DFT results

According to phonons alone in PBEsol, with the spins held in order, at 300 K, Y₂Fe₃Co in R3̄m, no. 166 has a ρ_ph(300 K) of 20.93 μΩ·cm and an electron MFP for e-ph scattering ℓ_e-ph(300 K) of 7.1 nm. At the DFT (r2SCAN) level, CaTiTaVCo2RuSb4 in R3m (temperature: 300) shows a lattice contribution to the thermal conductivity at 300 K, maximized over direction (Boltzmann equation, r2SCAN functional) of 8.72 W/(m·K), a mean κ_lat at 300 K with no phonon–isotope scattering (r2SCAN phonon BTE) of 6.98 W/(m·K), a four-phonon (4ph) share of scattering among the phonons responsible for heat transport at 300 K from the Peierls–Boltzmann equation in r2SCAN of 3.6 %, a κ-weighted median phonon MFP (r2SCAN, BTE, 300 K) of 44.5 nm, a lattice thermal conductivity along the a axis at 300 K from the Boltzmann transport equation with r2SCAN of 8.72 W/(m·K) and a b-axis κ_l at T = 300 K obtained by solving the BTE with the r²SCAN functional of 8.72 W/(m·K).